ReAlSi (space group P4/nmm) was studied in r²SCAN, where its magnetization M equals 0.00 Bohr magnetons per atom. Within HSE06, orthorhombic RbLu2F7 (space group Cmmm) is found to have a calculated band-gap energy of 8.72 eV. Experiment gives AgF2 (Pbca) a formation enthalpy of -86 kcal/mol (298 K). Within r²SCAN, tetragonal AgF2 (space group I41/a) is found to have an E_f of -1.23 eV per atom. CdGa4Sb4Te (space group Imm2) was studied in r²SCAN+rVV10, where its mean atomic volume equals 29.6 A^3/atom. Within r²SCAN+U, orthorhombic Sr4Fe2O6(CO3) (space group Fmm2) is found to have a magnetization M of 0.00 Bohr magnetons per atom. orthorhombic Li8MgGe (space group Pmm2) was studied in PBE, where its ρ equals 1.37 g/cm^3, its formation energy with respect to competing phases equals 34 meV/atom, its cohesive energy per atom equals 1.95 eV per atom and its DOS(EF) equals 0.30 per eV per atom. cubic VCu4Al (space group F-43m) was studied in r²SCAN, where its ρ equals 7.14 g/cm^3, its cohesive energy per atom equals 3.99 eV per atom and its DOS(EF) equals 0.27 per eV per atom. Ce3U2O10 (space group Immm) was studied in r²SCAN+U (remark: the magnetic order is undecided), where its magnetization M equals 0.27 Bohr magnetons per atom. rhombohedral CsCuF6 (space group R-3) was studied in HSE06, where its mean atomic volume equals 18.0 A^3/atom. Within PBE, rhombohedral Nb3Mo3Rh2 (space group R32) is found to have a ρ of 9.83 g/cm^3, a formation energy with respect to competing phases of 74 meV/atom, a cohesive energy per atom of 6.58 eV per atom and a DOS(EF) of 1.28 per eV per atom. Within PBE, Na8Ta2O9 (space group P-1) is found to have an E_f of -2.03 eV per atom. orthorhombic Na2BeS2 (space group Ibam) was studied in r²SCAN+rVV10, where its magnetization M equals 0.00 Bohr magnetons per atom. Within PBE, hexagonal GaSBr (space group P63) is found to have a mean atomic volume of 37.0 A^3/atom. Experimentally, Na2Mg(CO3)2 (R-3) has a density of 2.73 g/cm³ (eitelite). eitelite Na2Mg(CO3)2 was studied in HSE06, where its calculated direct band gap equals 6.70 eV, its ρ equals 2.73 g/cm^3 and its formation energy with respect to competing phases equals -10 meV/atom. In experiments on MnO (Fm-3m), the ordered moment is 5 μB (for Mn, neutron diffraction). wurtzite MnO was studied in PBE0, where its largest site-resolved magnetic moment equals 4.02 Bohr magnetons, its saturation magnetisation μ_0M_s equals 0.00 T and its magnetic energy difference ΔE = E_other − EFM (lowest-energy other order) equals -167 meV per magnetic atom. orthorhombic Li6Sc3Si5 (space group Immm) was studied in PBE, where its mean atomic volume equals 16.1 A^3/atom.